Computed values

[rev-vdW-DF2] solid C3H6NSb (SMILES [CH3][Sb]([CH3])[C]#N), molecular crystal, space group C2/c, 4 formula units per primitive cell (remark: this method missed its lab check on differences between like compounds): change in zero-point energy on sublimation = -2.6 kJ/mol